Simulation summary

r²SCAN gives MgZrAu2 in P63/mmc an intrinsic resistivity at 300 K of 71.5 μΩ-cm.
r²SCAN predicts that Zr<sub>4</sub>AlSiN<sub>2</sub> in P-6m2 has an intrinsic resistivity at 300 K of 37.4 μΩ-cm.
PBEsol gives RuAl3 in Pmmn an intrinsic resistivity at 300 K of 16.1 μΩ-cm.
PBEsol predicts that TaNiSi in F-43m (20 GPa) (remark: doubtful: two programs disagree under PBEsol) has an intrinsic resistivity at 300 K of 56.0 μΩ-cm.
PBEsol predicts that La2ZnSi in Fm-3m (on the lattice of La2AgSi) has an intrinsic resistivity at 300 K of 46.7 μΩ-cm.
r²SCAN gives CoCuIn<sub>3</sub> in P3m1 (+2% biaxial strain parallel to (11-20)) an intrinsic resistivity at 300 K of 11.7 μΩ-cm.
PBEsol predicts that HfNi<sub>6</sub>Al in P-6m2 has an intrinsic resistivity at 300 K of 27.1 μΩ-cm.
In experiments on unstrained Ag3Al (P4332), the resistivity is 36.4 μΩ cm (298 K, printed as conductivity). PBEsol predicts that Ag<sub>3</sub>Al in Cmmm (in the unit cell of Zn<sub>3</sub>Al) has an intrinsic resistivity at 300 K of 4.7 μΩ-cm.
PBEsol gives Zr<sub>2</sub>WV<sub>3</sub> in R-3m (in the unit cell of Zr<sub>2</sub>WMo<sub>3</sub>) (remark: doubtful) an intrinsic resistivity at 300 K of 91.8 μΩ-cm.
PBEsol gives Ta2Nb3C2N3 in P-6m2 (on the lattice of Ta2Mo3C2N3) an intrinsic resistivity at 300 K of 23.3 μΩ-cm.
In the lab, TiNbAlC (P63/mmc) shows a resistivity of 78 μΩ cm (300 K). PBEsol gives TiNbAlC in P-3m1 an intrinsic resistivity at 300 K of 19.9 μΩ-cm.
PBEsol gives NbWAsP in Imm2 an intrinsic resistivity at 300 K of 19.6 μΩ-cm.
r²SCAN predicts that La<sub>2</sub>Pd<sub>2</sub>Ge in Immm has an intrinsic resistivity at 300 K of 48.6 μΩ-cm.
PBEsol predicts that ScHf3N4 in Cmmm has an intrinsic resistivity at 300 K of 11.9 μΩ-cm.
r²SCAN gives NaCu2 in Fd-3m an intrinsic resistivity at 300 K of 5.7 μΩ-cm.
r²SCAN gives Nb<sub>2</sub>Al<sub>3</sub> in Fdd2 an intrinsic resistivity at 300 K of 63.3 μΩ-cm.
PBEsol gives LaZrNi4Ga2 in P-6m2 an intrinsic resistivity at 300 K of 35.0 μΩ-cm.
r²SCAN predicts that Sc<sub>2</sub>PtPd in Fm-3m has an intrinsic resistivity at 300 K of 14.0 μΩ-cm.
PBEsol predicts that ZrIr<sub>2</sub>Cu in P4/mmm has an intrinsic resistivity at 300 K of 19.9 μΩ-cm.
r²SCAN predicts that TaAu in P4/nmm (m/n superlattice, m = 4, n = 4) has an intrinsic resistivity at 300 K of 29.3 μΩ-cm.
r²SCAN gives Ti<sub>3</sub>VC<sub>3</sub>N in Amm2 an intrinsic resistivity at 300 K of 25.9 μΩ-cm.
PBEsol predicts that Ni<sub>5</sub>GeSi in P4/mmm has an intrinsic resistivity at 300 K of 15.5 μΩ-cm.
PBEsol gives NbRuIrMo in Pmmm (in the unit cell of NbRuIrCo) an intrinsic resistivity at 300 K of 9.6 μΩ-cm.
PBEsol predicts that RhNiZn<sub>2</sub> in Fm-3m has an intrinsic resistivity at 300 K of 4.2 μΩ-cm.